Calculated properties

Compound; Symmetry; Case; Method; Surface energy [J/m2]
orthorhombic Li4MgHg3; No. 71; (0 1 3) slab; DFT (r2SCAN); 0.6
monoclinic Cu2AlS3; No. 9; (1 1 0) slab; DFT (r2SCAN); 0.6
trigonal BaBi2O6; No. 162; (11-22) slab; DFT (r2SCAN); 0.8
tetragonal Ti7W8; No. 136; (3 1 0) slab; DFT (r2SCAN); 2.7
tetragonal SrZnH4; No. 88; (0 0 1) slab; DFT (r2SCAN); 0.4
tetragonal MnGaGe; No. 129; (1 1 2) slab; DFT (r2SCAN); 1.1
2H-CuScO2; P63/mmc; (10-10) surface; DFT (r2SCAN); 0.9
monoclinic Ca5Rh2; No. 15; (1 0 0) slab; DFT (r2SCAN); 0.6
PrPd2Sn4; Cmcm; (100) surface; r²SCAN+rVV10; 1.1
Y2Zr2N3; C2/m; (001) surface; DFT (r2SCAN); 1.8
monoclinic Ba8Bi4O3; No. 5; (1 0 -1) slab; r²SCAN+rVV10; 0.4
hexagonal SrIn2As2; No. 194; (10-11) slab; r²SCAN+rVV10; 0.9